r2SCAN meta-GGA predicts that CrFe5Ir2N2 [I4/mmm] (remark: doubtful: the cell and its end members may not have kept one structure) has a mixing energy relative to Cr3IrN and Fe3IrN in the Pm-3m structure of -46.13 meV per atom.